Simulation summary

When CaFeAmO4 [Cmc21] is calculated with r2SCAN+U, the site-projected magnetic moment of Am is 5.34 Bohr magnetons.
We ran r2SCAN+U on KCeCoF6 [P-31c] and found that its site-projected magnetic moment of Ce is 0.94 Bohr magnetons and its site-projected magnetic moment of Co is 2.65 Bohr magnetons.
We ran r2SCAN+U on MnTiGeO6 [P42nm] and found that its site-projected magnetic moment of Mn is 2.60 Bohr magnetons.
When MoFe4Rh [F-43m] is calculated with r2SCAN, the site-projected magnetic moment of Mo is -1.15 Bohr magnetons, the site-projected magnetic moment of Fe is 2.58 Bohr magnetons and the site-projected magnetic moment of Rh is 0.50 Bohr magnetons.